When Ga4CdSb4S in R3m is calculated with rev-vdW-DF2, the density is 5.26 g/cm³ and the formation energy with respect to competing phases is 8 meV per atom. When NaSrTa2O6F in Imma is calculated with r2SCAN, the density is 6.71 g/cm³, the formation energy with respect to competing phases is -20 meV per atom and the cohesive energy of the solid is 6.60 eV/atom. We ran r2SCAN on Ti3CO2 in Fddd and found that its density is 5.23 g/cm³, its formation energy with respect to competing phases is 51 meV per atom, its cohesive energy of the solid is 6.75 eV/atom and its DOS at the Fermi level is 0.40 per eV per atom. We ran r2SCAN on BaTi2O5 in Pnma and found that its density is 4.72 g/cm³, its formation energy with respect to competing phases is 1 meV per atom and its cohesive energy of the solid is 6.60 eV/atom. Experiment gives BaTi2O5 (monoclinic, C2) a density of 5.2 g/cm³ (single crystal).